Calculated properties

LuAlBr$_{6}$ (C2) | LDA | harmonic mean of the directional hole effective masses: 1.347 m₀
Li$_{3}$VS$_{2}$Se$_{2}$ (Cmm2) | PBEsol (remark: doubtful) | harmonic mean of the directional hole effective masses: 1.572 m₀
SrInGaSnO$_{6}$ (R3) | r²SCAN (remark: doubtful) | harmonic mean of the directional hole effective masses: 3.018 m₀
Mg$_{3}$Cd$_{2}$ZnO$_{6}$ (Amm2) | rVV10 | harmonic mean of the directional hole effective masses: 2.156 m₀
AuAlSeS (P$\bar{1}$) | PBEsol | harmonic mean of the directional hole effective masses: 0.366 m₀ | polycrystalline shear modulus in the Voigt-Reuss-Hill approximation: 31.81 GPa | Hill-averaged Young's modulus: 83.45 GPa | largest normal-mode wavenumber at the simulation cell's Brillouin-zone center: 419.4 cm⁻¹ | mixing enthalpy with respect to C2/c AuAlS$_{2}$ and C2/c AuAlSe$_{2}$: 13.32 meV/atom | Poisson's ratio (Voigt–Reuss–Hill average): 0.312
Ba2BiNbO6 (C2/m) | r²SCAN+D3(BJ) (remark: doubtful) | harmonic mean of the directional hole effective masses: 0.388 m₀
Mg3Zn3S2Te4 (P1) | LDA (remark: doubtful) | harmonic mean of the directional hole effective masses: 0.604 m₀
ScAg$_{2}$GaS$_{4}$ (I$\bar{4}$) | r²SCAN | harmonic mean of the directional hole effective masses: 2.150 m₀